{"formula": "orthorhombic Sb₃Sn₄Te", "sg": "Cmmm", "case": "neutral Sb monovacancy (site 1 of 2), supercell of 32 atoms", "xc": "r²SCAN", "avg. 1NN radial relaxation around the defect (+ outward, − inward) [angstrom]": 0.024, "max. displacement of host atoms [angstrom]": 0.213}
{"formula": "SrCo2Ga2", "sg": "P4/nmm", "case": "(100) surface, 4.2 Å film", "xc": "PBEsol+SOC", "surface energy [J m⁻²]": 0.93}
{"formula": "rhombohedral Ca₂HN (112̄0)", "sg": "R3̄m", "case": "3.5 Å thick layer", "xc": "BEEF-vdW", "calculated band-gap energy [eV]": 1.06}
{"formula": "Ga4Al3N7", "sg": "Cm", "xc": "HSE", "calculated largest eigenvalue gap in the neighborhood of the Fermi level [eV]": 3.964, "calculated energy separation between the highest filled and lowest empty states [eV]": 3.964}
{"formula": "BaCuAs", "sg": "P213", "case": "(001) surface, 16.5 Å film", "xc": "r²SCAN", "electron affinity (EA) [eV]": 1.86}
{"formula": "LaSc2Rh9", "sg": "C2/m", "xc": "rVV10", "calculated band-gap energy [eV]": 0.00}
{"formula": "beta′-Mg₉Si₅", "case": "Cu substituting for Mg (11-fold site), substituted fraction x = 1/18", "xc": "r²SCAN+SOC", "remark": "doubtful: it includes the strain energy of another functional's geometry", "ΔE_sub [eV]": 0.97}
{"formula": "cubic H₆K₂Mn (110)", "sg": "Fm3̄m", "case": "5.7 Å thick layer", "xc": "r²SCAN+rVV10", "highest spin moment of any atom [μ_B]": 2.556}
{"formula": "monoclinic ordered Hf₀.₇₅Ti₀.₂₅N", "sg": "C2/m", "xc": "DFT-LDA", "D(E) averaged from about 0.4 eV below to about 0.4 eV above E_F [states/eV per atom]": 0.361}
{"formula": "monoclinic MoNbS₆V", "sg": "Cm", "xc": "optB88-vdW", "calculated band-gap energy [eV]": 0.00}
{"formula": "trigonal Ba₃NaNb₂O₉", "sg": "P3̄m1", "case": "F substituting for O (next to 2 Nb), substituted fraction x = 1/18", "xc": "HSE", "remark": "doubtful: a missing or small moment may come from starting with too little spin, or none", "ΔE_sub [eV]": -4.31}
{"formula": "orthorhombic InNSc₂", "sg": "Cmcm", "xc": "GGA-PBEsol", "volume per atom [Å3/atom]": 16.4}